Simulation summary

formula	symmetry	theory	volume per atom [Å3/atom]
GaBP2	#115	PET-MAD-S 1.6 (machine-learned potential)	16